DFT results

## C-decorated (112̄3)[11̄00] symmetric tilt grain boundary in hcp Ru, interstitial site, solute coverage 3.63 atoms/nm²
r2SCAN results
nearest-neighbor C-Ru distance (shortest): 1.98 angstrom
C solute Bader net charge: -0.79 e
Δδn (normal expansion, relative to clean GB): 0.18 angstrom